Simulation summary

r²SCAN on HSE06 geometries predicts that a boron–nitrogen defect pair (B_Si–N_O) in alpha-quartz silicon(IV) oxide (space group P3_221) (charge 0, spin 1, about C1 symmetry) (remark: the ground state is unsure; HSE06, which gave the structure, may spread the hole too far) has a total net spin on boron atoms of -0.02 electrons, a total net spin on nitrogen atoms of 1.70 electrons, a total net spin on oxygen atoms of 0.31 electrons and a total net spin on silicon atoms of 0.01 electrons. HSE gives a vacancy of N in BN (space group F-43m) (charge +2, spin 1/2, about Td symmetry) a total net spin on boron atoms of 0.81 electrons and a total net spin on nitrogen atoms of 0.19 electrons. DD-PBE0 on HSE06 geometries gives a boron–boron defect pair (B_C–B_C) in 4H-carborundum (space group P6_3mc) (4H polytype, charge +1, spin 1/2, on the quasi-cubic site of C and the quasi-cubic site of C, about C1 symmetry) (remark: probably depends on the cell's size) a total net spin on boron atoms of 0.21 electrons, a total net spin on carbon atoms of 0.67 electrons and a total net spin on silicon atoms of 0.12 electrons.